At the DFT-PBEsol level, tetragonal Zr4RuPd intermetallic (space group P4/mmm, No. 123) shows a lowest zone-centre optic mode frequency (negative when imaginary) of 77.26 cm⁻¹, a phonon contribution to the basal-plane electrical resistivity at room temperature of 24.60 uOhm cm, a phonon resistivity ρph parallel to c at room temperature of 46.96 uOhm cm, a λe-ph of 0.526 and a mean free path of electrons at room temperature of 5.258 nm.